| compound | symmetry | theory | magnetization M [μB/atom] |
|---|---|---|---|
| CaAlSi | I41md | r2SCAN | 0.00 |
| TaZrC | C2/m | r2SCAN | 0.00 |
| Zr4C3O | Pm-3m | r2SCAN | 0.00 |
| K2Zn7Sn2As8 | P42/nmc | r2SCAN+rVV10 | 0.00 |
| LiIn | Pm-3m | r2SCAN | 0.00 |
| NiLa2CaO6 | P2_1/c | r2SCAN | 0.00 |
| orthorhombic Sn2Ni3 | - | HSE06 | 0.18 |
| GaCu | P6_3/mmc | r2SCAN+rVV10 | 0.00 |